| Compound | Space group | Functional | Result |
|---|---|---|---|
| IrNi9Co2 | P4/mmm, #123 | r2SCAN meta-GGA | resistivity times mean free path along worst axis 7.89 ×10⁻¹⁶ Ω m²; spin polarisation of current 53 % |
| In2Zn2Au4Sr3 | P-3m1, #164 | r2SCAN meta-GGA | resistivity times mean free path along worst axis 33.9 ×10⁻¹⁶ Ω m² |
| Pd6LaSb3 | P1, #1 | r2SCAN meta-GGA | resistivity times mean free path along worst axis 30.4 ×10⁻¹⁶ Ω m² |
| V5Rh4Ir | P4/mmm | r2SCAN meta-GGA | resistivity times mean free path along worst axis 9.67 ×10⁻¹⁶ Ω m² |
| In3Ir2HfY2 | Amm2, #38 | r2SCAN meta-GGA | resistivity times mean free path along worst axis 30.1 ×10⁻¹⁶ Ω m² |
| Cu4Y3B4C3 | I4/mmm, #139 | r2SCAN meta-GGA | resistivity times mean free path along worst axis 39.1 ×10⁻¹⁶ Ω m² |
| VCoPt | Cmcm | r2SCAN meta-GGA | resistivity times mean free path along worst axis 37.7 ×10⁻¹⁶ Ω m² |
| Ru4Ir5 | I4/mmm | r2SCAN meta-GGA | resistivity times mean free path along worst axis 5.82 ×10⁻¹⁶ Ω m² |
| GaZn2Cu3 | Cmmm, #65 | r2SCAN meta-GGA | resistivity times mean free path along worst axis 10.1 ×10⁻¹⁶ Ω m² |
| Ga3Co6Fe | P21/m, #11 | r2SCAN meta-GGA | resistivity times mean free path along worst axis 19.7 ×10⁻¹⁶ Ω m²; spin polarisation of current 93 % |
| NiCo2Fe | I-4m2, #119 | r2SCAN meta-GGA | resistivity times mean free path along worst axis 8.76 ×10⁻¹⁶ Ω m²; spin polarisation of current 53 % |
| RhNiBaSb2 | I-4m2, #119 | r2SCAN meta-GGA | resistivity times mean free path along worst axis 22.0 ×10⁻¹⁶ Ω m² |
| PdRuLa2 | Amm2, #38 | r2SCAN meta-GGA | resistivity times mean free path along worst axis 34.5 ×10⁻¹⁶ Ω m² |
| AlPtPdNi | I-4m2, #119 | r2SCAN meta-GGA | resistivity times mean free path along worst axis 15.0 ×10⁻¹⁶ Ω m²; spin polarisation of current 63 % |
| Sn3InAg4Sr2 | P-4m2, #115 | r2SCAN meta-GGA | resistivity times mean free path along worst axis 21.4 ×10⁻¹⁶ Ω m² |
| AuFeO | Cm, #8 | r2SCAN meta-GGA | resistivity times mean free path along worst axis 409 ×10⁻¹⁶ Ω m²; spin polarisation of current 70 % |
| SrNiPd2In4 | R-3m | r2SCAN meta-GGA | resistivity times mean free path along worst axis 42.0 ×10⁻¹⁶ Ω m² |
| monoclinic Pt2LaGe2 | P21/c, #14 | r2SCAN meta-GGA | resistivity times mean free path along worst axis 82.8 ×10⁻¹⁶ Ω m² |
| WRu4Ga3 | R-3m | r2SCAN meta-GGA | resistivity times mean free path along worst axis 26.1 ×10⁻¹⁶ Ω m² |
| GaZn2Ir4Zr | P4/mmm, #123 | r2SCAN meta-GGA | resistivity times mean free path along worst axis 19.6 ×10⁻¹⁶ Ω m² |
| Sn3Pt2NiSc3 | P-62m, #189 | r2SCAN meta-GGA | resistivity times mean free path along worst axis 130 ×10⁻¹⁶ Ω m² |
| Cr5Rh6Zn | Immm | r2SCAN meta-GGA | resistivity times mean free path along worst axis 15.6 ×10⁻¹⁶ Ω m² |
| Zn4AuCu8 | Pmm2, #25 | r2SCAN meta-GGA | resistivity times mean free path along worst axis 13.0 ×10⁻¹⁶ Ω m² |
| Rh4Y3Ge4 | Immm, #71 | r2SCAN meta-GGA | resistivity times mean free path along worst axis 40.2 ×10⁻¹⁶ Ω m² |